| Formula | Symmetry | Case | Theory | Remark | Result |
|---|---|---|---|---|---|
| cubic hafnium niobium carbide (HfNb<sub>3</sub>C<sub>4</sub>) | Pm-3m, #221 | - | RPA on RPBE's orbitals, for r²SCAN's lowest face | - | surface formation energy calculated within the random-phase approximation (RPA) 1.93 J/m^2 |
| tetragonal Ag<sub>2</sub>BeS<sub>4</sub>Si | I-4, #82 | - | the study of doping limits (r²SCAN, against HSE06's band edges) | - | E<sub>CBM</sub> − E<sub>pin</sub> for n-type doping 1.67 eV; p-type dopability limit above the valence band edge 0.20 eV; min(n-type doping limit below CBM, p-type doping limit above VBM) 0.20 eV |
| tetragonal FeCo<sub>4</sub>Ga<sub>5</sub> intermetallic | P4/mmm, #123 | - | r2SCAN | - | density 8.93 g/cm3; decomposition energy (negative if stable) 76 meV/atom; E<sub>coh</sub> per atom 3.92 eV/atom; electronic DOS g(E<sub>F</sub>) 0.25 per eV per atom |
| monoclinic rubidium tantalum nickel selenide (Rb<sub>2</sub>TaNiSe<sub>4</sub>) | C2/c, #15 | V<sub>Ta</sub><sup>0</sup> defect, Ta-rich conditions | r²SCAN+rVV10 | - | energy of formation 4.20 eV |
| tetragonal magnesium mercury cadmium telluride (MgHg<sub>2</sub>Cd<sub>2</sub>Te<sub>5</sub>) | I-4m2, #119 | - | HSEsol | - | calculated min. direct gap 1.01 eV; calculated fundamental gap including spin–orbit effects 0.72 eV; density 6.33 g/cm3; decomposition energy (negative if stable) 3 meV/atom |
| tetragonal Co<sub>4</sub>Pd<sub>3</sub> intermetallic | I4/mmm, #139 | (001) slab | r2SCAN | - | surface energy σ 1.61 J/m^2 |
| cubic GdIn<sub>3</sub> intermetallic | Pm-3m, #221 | - | r2SCAN | - | shear modulus G 31 GPa; Young's modulus E 78 GPa |
| hexagonal LaAl<sub>2</sub> (lanthanum dialuminide) | P6/mmm, #191 | (11-22) slab | r2SCAN | - | work function 3.31 eV |
| Sc2RuAu | Fm-3m | - | r²SCAN+rVV10 | - | shear modulus G 33 GPa; Young's modulus E 91 GPa |
| cubic TiTaOs<sub>2</sub> intermetallic | Fm-3m, #225 | (110) slab | r²SCAN+rVV10 | - | surface energy σ 2.76 J/m^2 |
| monoclinic CdCu<sub>2</sub>GeS<sub>2</sub>Se<sub>2</sub> | C2, #5 | Fe<sub>Ge</sub> defect | the study of a defect (r²SCAN, against HSE06's band edges) | - | ΔH<sub>f</sub> of the defect at E<sub>F</sub> = E<sub>VBM</sub> + E<sub>g</sub>/2 in its most favorable growth limit 0.80 eV |
| orthorhombic tantalum nickel phosphide (TaNiP<sub>2</sub>) | Pnma, #62 | - | r2SCAN | - | density 9.18 g/cm3; decomposition energy (negative if stable) 8 meV/atom; E<sub>coh</sub> per atom 5.57 eV/atom; electronic DOS g(E<sub>F</sub>) 0.26 per eV per atom |
| NaCl-type barium polonide | - | - | G0W0@r²SCAN | - | quasi-particle gap from single-shot GW 2.75 eV |
| monoclinic Ag<sub>2</sub>CdS<sub>2</sub>Se<sub>2</sub>Si(100) surface | C2, #5 | - | band alignment in G0W0 (on r²SCAN's bands) | - | IP (G0W0) 6.01 eV; EA (G0W0, most stable surface) 4.11 eV |
| monoclinic Al<sub>35</sub>As<sub>18</sub>GaP<sub>18</sub> | Pm, #6 | - | r²SCANh | - | enthalpy of formation -0.70 eV/atom |
| monoclinic GeMg<sub>2</sub>N<sub>4</sub>Si | Pc, #7 | - | a search for surface states (r²SCAN) | may differ on a face or cut of like energy | calculated energy range of the band gap covered by surface states 2.09 eV; calculated extent of occupied surface states into the band gap 0.88 eV; calculated extension of empty surface states into the gap from the conduction band edge 1.20 eV |
| Ti2ZnGa | P4/mmm | (111) surface | r2SCAN | - | work function 4.29 eV |
| rhombohedral calcium scandium boride (CaSc<sub>17</sub>B<sub>36</sub>) | R-3m, #166 | - | r2SCAN | - | incompressibility 192 GPa |
| SrLaMnNbO6 | Pc | - | r2SCAN | - | density 5.93 g/cm3; decomposition energy (negative if stable) -18 meV/atom; E<sub>coh</sub> per atom 6.35 eV/atom |
| monoclinic AsO<sub>4</sub>TlZn | P2<sub>1</sub>, #4 | - | r2SCAN | - | enthalpy of formation -1.43 eV/atom |
| monoclinic Br<sub>4</sub>NaSb | P2/c, #13 | - | HSE06 | - | calculated E<sub>gap</sub> 3.18 eV |
| trigonal cesium scandium tungsten oxide (CsScW<sub>2</sub>O<sub>8</sub>) | P-3m1, #164 | V<sub>W</sub><sup>0</sup> defect, W-rich conditions | r2SCAN | - | energy of formation 12.75 eV |
| monoclinic AsS<sub>2</sub> | P2<sub>1</sub>, #4 | - | r²SCAN+rVV10 | - | shear modulus G 12 GPa; Young's modulus E 30 GPa |
| monoclinic scandium hafnium nitride (ScHf<sub>5</sub>N<sub>4</sub>) | C2/m, #12 | H<sub>i</sub> defect | r2SCAN | - | H–host binding energy for a single guest atom 0.56 eV; ΔV<sub>rel</sub>(H_i) -0.5 Å^3; difference in total cell magnetic moment (with minus without one interstitial H atom) 0.00 μ_B |